compound  case  theory  remark  E_seg,min (from a bulk W interstitial site, negative if bound) [eV]
carbon at the [1-10] tilt Σ3 (111) symmetric coincidence-site-lattice grain boundary in BCC W  A = 0.70 nm² per solute  r²SCAN  this method missed its lab check  -3.19